Calculated properties

According to PBE, the Hg3SeTe2(11-20) surface in P3m1, no. 156 (6.8 Å thick film) has a VBM depth below vacuum of 4.92 eV.
At the PBE level, Co4HfZrGe4 in Cmmm, no. 65 shows a ΔE_f of -0.45 eV/atom.